With BEEF-vdW on rev-vdW-DF2 geometries, we obtain for an ordered monolayer of the carboxylic acid C5H10O2 (R-COOH → RCOO* + ½ H2, R = butyl) on bare Re(0001) (4.36 molecules per nm², 2 per cell) (remark: this kind of calculation missed its lab check; such changes were mostly too negative) a work function shift ΔΦ on coating of -1.42 eV.